DFT results

HSE06-D3(BJ)//r²SCAN+rVV10 predicts that the etch step (*O)SiF3 + Cl2(g) → *OCl + SiClF3(g) (Cl2 breaking the last Si-O back bond; once the site has reacted with 1 HF) on amorphous SiO2 with 4.1 F/nm² (Si site, starting bonds (Å): F 1.56, F 1.56, F 1.57, O 1.60, cell 1.45 nm²) (remark: not checked against measurements; one patch of a glass that a learned potential made; one site of one small amorphous model; the surface is metastable, as it has a lower form) has an adsorption energy before reaction (negative if bound) of -0.21 eV, a reaction energy (from the separated reactants to the separated products) of 1.46 eV, a reaction energy (from the separated reactants to the separated products, at the best site found) of 1.31 eV, a reaction energy (from the separated reactants to the adsorbed products, before desorption) of 1.10 eV and a desorption energy of the gaseous product of 0.36 eV.